With optB88-vdW, we obtain for LuYSbTe (C2/m) (remark: doubtful: it includes the strain energy of another functional's geometry) a mixing energy relative to Y2SbTe and Lu2SbTe in the R-3m structure of 0.235 meV atom⁻¹.